1. Ta2PtS6 (C2/m): r²SCAN+rVV10 states at Fermi level with spin-orbit coupling 0.12 per eV per atom, cohesive energy with spin-orbit coupling 5.40 eV/atom